Formula	Case	Theory	Remark	Result
clean Si(100) surface with the p(2×2) buckled-dimer reconstruction	one impact of a neutral 50 eV Ar atom, incident at 75° from the normal, on a line that passes 0.90 Å from Si at the top and 1.96 Å from Si 0.7 Å below the top, slab at 0 K, depths below the host's highest atom, negative above it	r2SCAN molecular dynamics	one trajectory, not a mean	depth of the projectile (at 0.8 fs) -3.21 Å; depth of the projectile (at 5 fs) -3.04 Å; depth of the projectile (at 9.2 fs) -2.87 Å; depth of the projectile (at 13.4 fs) -2.71 Å; depth of the projectile (at 17.6 fs) -2.55 Å; depth of the projectile (at 21.8 fs) -2.40 Å
bare (100) face of W	one impact of a neutral 25 eV He atom, incidence ⊥ surface, two top-layer W atoms 1.87 and 1.94 Å off the incident axis, slab T = 0 K, depth from the top host atom (+ below, − above)	r2SCAN molecular dynamics	one trajectory, not a mean	depth of the projectile (at 11.9 fs) 0.56 Å; depth of the projectile (at 13.7 fs) 0.31 Å; depth of the projectile (at 18.3 fs) -0.88 Å; depth of the projectile (at 20.4 fs) -1.53 Å; depth of the projectile (at 22.4 fs) -2.18 Å; depth of the projectile (at 26.3 fs) -3.47 Å
bare (0001) face of Ru	one impact of a neutral 15 eV Ar atom, normal impact on a slab at 0 K, aimed 0.1 Å away from the topmost Ru, with a top Ru atom 0.10 Å off the incident axis and another Ru, 2.0 Å deep, 1.48 Å off it, signed depth from the topmost host atom, negative outward	r2SCAN molecular dynamics	one trajectory, not a mean	depth of the projectile (at 68.9 fs) -2.77 Å; depth of the projectile (at 82.5 fs) -3.41 Å
bare (111) face of Pt	one impact of a neutral 4 eV Xe atom, projectile launched 45° from the normal, aimed to miss one top-layer platinum atom by 1.17 Å and another by 1.94 Å, 0 K substrate, depths taken from the highest host atom, negative above it	r2SCAN molecular dynamics	one trajectory, not a mean	depth of the projectile (at 149.3 fs) -2.00 Å; depth of the projectile (at 179.3 fs) -2.11 Å; depth of the projectile (at 215.3 fs) -2.46 Å; depth of the projectile (at 251.3 fs) -2.89 Å; depth of the projectile (at 323.3 fs) -3.78 Å; depth of the projectile (at 359.3 fs) -4.22 Å